First-principles data

Within HSE06+MBD (on r²SCAN+rVV10's structures), C5H4 (P21/m) (scheme: MBD, parts: chains) is found to have an interchain E$_{b}$ (HSE06+MBD) of 298 meV/Å.
LiBC (lithium borocarbide) (F-43m, no. 216) was studied in hybrid DFT (HSE06), where its calculated E$_{g}$ equals 2.68 eV.
Within DFT (r2SCAN), Cs$_{2}$(H$_{3}$PO$_{4}$)(SeO$_{4}$) (P2$_{1}$/c, no. 14) is found to have a volume of 16.4 Å^3/atom.
ScRuIr5SnB (Imm2) was studied in DFT (r2SCAN), where its calculated E$_{g}$ equals 0.00 eV.
Nb$_{2}$VO$_{7}$ (Cc, no. 9) was studied in r²SCAN+U+rVV10, where its density ρ equals 5.14 g/cm^3 and its E$_{compound}$ − E$_{competing}$ phases equals 30 meV per atom.
Within DFT (r2SCAN), HfNbMn$_{3}$Ga (P6$_{3}$mc, no. 186) is found to have an enthalpy of formation of -0.25 eV/atom.
CaTi$_{2}$O$_{4}$ (Cmcm, no. 63) was studied in hybrid DFT (HSE06), where its calculated smallest direct band-gap energy E$_{g}$,dir equals 2.02 eV, its density ρ equals 4.33 g/cm^3 and its E$_{compound}$ − E$_{competing}$ phases equals -43 meV per atom.
MgHfAl (Cmcm, no. 63) was studied in DFT (r2SCAN), where its enthalpy of formation equals -0.16 eV/atom.